Simulation summary

wurtzite gallium nitride, Rh substitutional on Ga (Rh_Ga), charge +2, no free-carrier scattering, averaged over directions | HSE06 (partly with r²SCAN force constants) + T-matrix and Boltzmann transport (remark: the same calculation in r2SCAN missed its lab check on dopants that give free carriers; the defect's scattering is probably a little low; from a small supercell, whose images affect the defect strongly) | threshold defect concentration (lowering the lattice thermal conductivity at 300 K by 10%) 8.8e+18 cm⁻³ | threshold defect concentration (lowering the lattice thermal conductivity at 300 K by 50%) 1.5e+20 cm⁻³
gaseous Zn(OH)(dmap)⁻, doublet, anion of: (1-dimethylamino-2-propoxo)(hydroxo)zinc | ωB97X-D3(BJ) (remark: the ion is at best metastable) | Hirshfeld charge on the Zn atom 0.04 e | Hirshfeld charge on the hydroxo ligand -0.45 e | Hirshfeld charge on the 1-dimethylamino-2-propoxo ligand -0.59 e | Hirshfeld spin population on the Zn atom 0.77 | Hirshfeld spin population on the hydroxo ligand 0.09 | Hirshfeld spin population on the 1-dimethylamino-2-propoxo ligand 0.14
rutile titanium dioxide, P interstitial (Pᵢ) | r²SCAN with HSE06 band edges + a polaron self-interaction correction (remark: a lower state may be missing; an unsure finite-size correction) | zero phonon line (hole capture at charge +4) 3.18 eV | relaxation energy (hole capture at charge +4) 0.71 eV | mean phonon energy (hole capture at charge +4) 83 meV | lower bound on the Huang Rhys factor (hole capture at charge +4) 8.6 | classical barrier to nonradiative capture (hole capture at charge +4) 2.16 eV | emission width at 300 K (hole capture at charge +4) 0.59 eV
polar Pca2₁ HfO₂ containing Sr on 3.12% of cation sites together with compensating O-site vacancies on 1.56% of O sites, (111) film at 0% biaxial strain, one quasi-random Hf31SrO63 cell, uniform polarization reversal with oxygen crossing the cation planes, through Pbcm | r²SCAN+rVV10 | volume per cation site (at the transition state) 32.78 Å³ | calculated band gap (at the transition state) 3.94 eV
Mo5Si3 (space group I4/mcm), 0.2 at.% excess Si | PBEsol + transition-state theory with r²SCAN vibrations (remark: the same calculation in r2SCAN missed its lab check on diffusion in compounds; a lower path may exist) | Arrhenius activation energy at 300 °C of the net-transport (not tracer) diffusivity of Mo (along c) 2.69 eV | log10 of the net-transport (not tracer) diffusivity of Mo in cm²/s at 100 °C (along c) -39.3 | log10 of the net-transport (not tracer) diffusivity of Mo in cm²/s at 300 °C (along c) -26.7 | log10 of the net-transport (not tracer) diffusivity of Mo in cm²/s at 400 °C (along c) -23.2
gas-phase dissociative electron attachment e⁻ + GaCl2(NMe3) → GaCl2⁻ + NMe3 | r²SCAN-D4//ωB97X-D3(BJ) (remark: not checked against measurements) | thermochemical threshold energy at 0 K -1.70 eV
gas-phase dissociation Ga(MeCp)Me⁺ → Ga(MeCp) + CH3⁺ | ωB97M-V//ωB97X-D3(BJ) (remark: not checked against measurements) | dissociation energy at 0 K 4.80 eV
gas-phase reaction Sn(iBu)4 → SnH(iBu)3 + Me2C=CH2 | r²SCAN-D4//PBE0-D3(BJ) (remark: not checked against measurements) | activation enthalpy at 298 K (one step) 265.7 kJ/mol
HfO₂ (polar orthorhombic, No. 29) doped with Sc on 3.12% of cation sites and H on 1.56% of anion sites, stress-free, one quasi-random Hf31ScO63H cell | GGA-PBEsol (remark: not checked against measurements) | lattice constant a 5.223 Å | lattice constant b 5.016 Å | lattice constant c 5.043 Å
*Ti(NH)Cl₄ → *Ti(NH)Cl₃ + *Cl on the N/Ti-terminated TiN(100) facet | harmonic transition-state theory on RPBE//rev-vdW-DF2 | log10 of the forward rate constant in s⁻¹ (200 °C) 8.0 | log10 of the forward rate constant in s⁻¹ (300 °C) 8.8 | log10 of the forward rate constant in s⁻¹ (400 °C) 9.4 | log10 of the backward rate constant in s⁻¹ (300 °C, per site at unit coverages) 2.5
RuAl (ruthenium aluminide) (space group Pm-3m), one P atom captured by the Al monovacancy, P next to 8 Ru and 6 Al, including the vacancy's formation, P taken from PH3 with release of H2, removed Al referred to the pure element | PBEsol on rescaled r²SCAN geometries (remark: not checked against measurements) | solution energy (without zero-point energy) -0.55 eV | solution energy (with zero-point energy from r2SCAN) -0.74 eV
(111) facet of In₂O₃ in the bixbyite structure, hydroxylated to 3.4 bridging OH per nm², surface In atom (bonded to 5 O, and to N of the adsorbate; 1.0 Å below the adsorbate-free surface's top heavy atom) beside the adsorbed product of the step O-H* + Hf(NEtMe)4 → O-Hf(NEtMe)3* + HNEtMe, coverage 0.56 per nm² | HSE06 ΔSCF on r²SCAN+rVV10 geometries (remark: its lab check passed, but had no case like this; its calibration, in a metal, may not carry over; the product may have lower forms) | core-level In 3d5/2 binding energy (from the vacuum level of the adsorbate-free surface, calibrated to one measured line) 448.26 eV
HI on an initially clean (111) surface of CoSi₂, topmost layers Si-Co-Si, coverage 0.91 per nm², intact | rev-vdW-DF2 (remark: not checked against measurements; at best metastable, as a reacted form is lower in r2SCAN+rVV10) | adsorption energy (negative if bound) -0.32 eV
free-standing (110) slab of monoclinic (P21/c) ZrO₂ with 4 cation layers, bare | r²SCAN+rVV10 (remark: not checked against measurements) | effective coordination number in cation layer 1 (counted from the surface, mean of both faces) 5.3 | effective coordination number in cation layer 2 (counted from the surface, mean of both faces) 6.3
β-Ga2O3 (C2/m) with Cl on 1.67% of the O sites (9.5×10²⁰ cm⁻³), periodic array of neutral dopants, site beside 3 Ga (1 of them tetrahedral), at the undoped r2SCAN lattice, no spin-orbit coupling | LAK on r²SCAN geometries (remark: not checked against measurements) | band velocity relative to the undoped band's (corrected for the array's band folding, at the Fermi surface) 0.99 | spectral weight kept by the unfolded band (at the Fermi surface) 98 % | share of the band on Cl (at the Fermi surface) 0.9 % | share of the band on the replaced atom before doping (at the Fermi surface) 0.8 %
intermediate in the aqueous cleavage of the Si-F bond of Si(OSiH3)3-F (a cluster model of fluorinated SiO2) by HO2⁻ (keeping its O-O bond), 3 further explicit waters, etchant at 1 mol/L, associative path; at this point: adduct | B3LYP-D4/C-PCM | Si-F distance (bond to the leaving group) 1.764 Å
CCCHCC adsorbed on Al/Co-terminated CoAl(110) | r²SCAN+rVV10//rev-vdW-DF2 (remark: the same calculation in rev-vdW-DF2 missed its lab check; the slab's lower magnetic state isn't used) | formation energy (against CH4(g) and H2(g)) 7.49 eV
zinc-blende AlAs (space group F-43m), O on As's site next to interstitial H, charge 0, Cs symmetry, local vibrational mode: the 6th highest of 10 found about its light atoms, mostly of atoms other than the defect's H and O, in a phonon gap | r²SCAN (remark: further local modes may be missing) | share of the mode's kinetic energy (on an Al 1.88 Å from the defect's O, the higher in share of 2 such) 0.21 | share of the mode's kinetic energy (on an Al 1.88 Å from the defect's O, the lower in share of 2 such) 0.20 | share of the mode's kinetic energy (on an Al 1.86 Å from the defect's H) 0.11 | share of the mode's kinetic energy (on a nearby Al, the higher in share of 2 such) 0.11 | share of the mode's kinetic energy (on a nearby Al, the lower in share of 2 such) 0.10 | share of the mode's kinetic energy (on a nearby As, the higher in share of 2 such) 0.04
the gas-phase dissociative ionization e⁻ + n-C3F7OCH3 → CF3CF2CF2OCH2⁺ + H + 2 e⁻, parent molecule: heptafluoropropyl methyl ether | ωB97M-V//ωB97X-D3(BJ) | thermochemical threshold energy at 0 K 12.24 eV
one Fe atom on free-standing monolayer 1H-WSe2 with two neighbouring empty Se columns, at the transition state for passing through | r²SCAN+rVV10 | distance from the sheet's mid-plane 0.00 Å | Bader charge of Fe -0.13 e | Hirshfeld moment of Fe 2.13 μB | net spin moment 2 μB | shortest Fe-W distance 2.22 Å | shortest Fe-Se distance 2.70 Å
interstitial O atom in the vicinity of the a-Al₂O₃/a-InGa₃Zn₂O₈ interface, 1.6 Å into the amorphous InGa3Zn2O8 from interface 2, bonded to 1 O at charge +2, bonded to 2 Ga + 1 Zn at charge -2 | r²SCAN (remark: one site in one model; includes a wider rearrangement of the stack; not converged with the cell's size; the same calculation in HSE06 missed its lab check) | effective correlation energy U (charge +1) 0.34 eV
reaction of Al(CH₃)₂Cl with SiH₂Cl₂ to form Al(SiHCl₂)(CH₃)₂ and HCl in the gas phase | ωB97M-V//ωB97X-D3(BJ) (remark: not checked against measurements) | reaction enthalpy at 298 K 171.9 kJ/mol | Gibbs energy of reaction at 100 °C and 1 bar 172.1 kJ/mol | Gibbs energy of reaction at 200 °C and 1 bar 173.1 kJ/mol | Gibbs energy of reaction at 300 °C and 1 bar 174.0 kJ/mol | Gibbs energy of reaction at 400 °C and 1 bar 174.9 kJ/mol
clean Co(0001), ordered monolayer of the phosphonic acid C8H19O3P (R-PO(OH)2 → RPO3H* + ½ H2, R = octyl), 3.17 molecules per nm², 1 per cell | optB88-vdW on rev-vdW-DF2 geometries (remark: not checked against measurements; uncertain by about 0.2 μB) | change in the ferromagnetic slab's spin moment on coating 0.1 μB per molecule
gas-phase reaction Mo(O)Et4 → Mo(O)Et3 + Et | ωB97M(2)//PBE0-D3(BJ) | bond dissociation enthalpy at 298 K 152.6 kJ/mol